First-principles data

MACE-MPA-0 (machine-learned potential) run on Ba10LaMg [I4/mmm, tetragonal] (remark: doubtful: it relaxed to a cell whose proportions differ from the given one's by over 8%) finished: volume = 56 Å^3/atom
HSE06+D3(BJ) run on SOCl2 [P21/m, monoclinic] finished: theoretical lowest direct bandgap = 4.969 eV
PET-MAD-S 1.6 (machine-learned potential) run on InAl3O6 [R-3, rhombohedral] finished: volume = 10 Å^3/atom
r2SCAN run on ScTiCo4 [F-43m, cubic] finished: crystallographic density Dx = 7.331 g/cm³, average distance from each atom to its closest neighbor = 2.495 angstrom, a-axis length = 6.677 angstrom, Ti-site bond length averaged over the 16 nearest neighbours = 2.799 angstrom
PBEsol run on Mg4AlSn [P4/mmm, tetragonal] finished: volume = 25 Å^3/atom
WC run on IrAgCu2Al4 [Cmm2], on the lattice of IrCoCu2Al4 finished: electronic DOS in a window of about ±0.2 eV centered on the Fermi energy = 0.285 states/eV per atom
optB88-vdW run on RuIr7 [Fm-3m, cubic] (remark: doubtful: it includes the strain energy of another functional's geometry) finished: formation energy = 0.0 eV/atom
PBEsol run on Ba3FeBi2O9 [P-3m1, trigonal], sheared by +4.5% between the [11-20] and [1-100] axes finished: min. optical phonon freq. at Γ (imag. as negative) = 32.77 cm⁻¹